First-principles data

| Formula | Space group | Method | Theoretical band-gap energy [eV] | experiment |
|---|---|---|---|---|
| monoclinic Bi4B6O15 | C2/c | HSE06 | 4.62 | - |
| monoclinic TlRhO2(OH)2 | Pm | HSE06 | 2.21 | - |
| La6Cu7GaO14 | R-3 | PBEsol | 2.19 | - |
| trigonal SbSeCl | P3m1 | DD-r2SCANH with spin-orbit coupling | 1.53 | - |
| orthorhombic lanthanum rhodate (LaRhO3) | Cmcm | HSE06 | 2.51 | LaRhO3 (Pnma): band gap = 1.35 eV |
| cubic ordered Ba1.5Sr0.5GaSbO6 | Pn-3m | evGW0 | 3.03 | - |
| tetragonal ordered TiRu2Sn0.5Ge0.5 | I4_1/amd | HSE06 | 0.72 | - |
| monoclinic copper(I) hexafluoroarsenate (CuAsF6) | C2/m | HSE06 | 1.15 | - |
| monoclinic ordered Sn0.25Ge0.75Se | Pm | HSE06 | 1.18 | - |
| tetragonal ordered Ba0.5Ca0.5Be2N2 | P4/nbm | r2SCAN | 1.95 | - |
| monoclinic Li3Hf9N11 | P2/m | r2SCAN | 0.00 | - |
| tetragonal AgIn3As2S2 | P-4m2 | HSE06+D3 | 0.79 | - |